Computed values

Calculations on gaseous ZrFCl (name: chlorofluorozirconium) with ωB97M-V//ωB97X-D3(BJ) (remark: a ground state's spin is unsure) yield a Zr 5s share of the extra electron's orbital in the relaxed anion of 70 %, a Zr 4d share of the extra electron's orbital in the relaxed anion of 26 % and a root-mean-square radius of the extra electron's orbital in the relaxed anion of 2.3 Å.
Calculations on gaseous ZrOI (name: iodooxozirconium) with ωB97M-V//ωB97X-D3(BJ) (remark: spin-contaminated) yield a Zr 5s share of the extra electron's orbital in the relaxed anion of 63 %, a Zr 4d share of the extra electron's orbital in the relaxed anion of 13 %, a share of the extra electron's orbital in the relaxed anion that lies outside the free atoms' occupied shells of 17 % and a root-mean-square radius of the extra electron's orbital in the relaxed anion of 2.3 Å.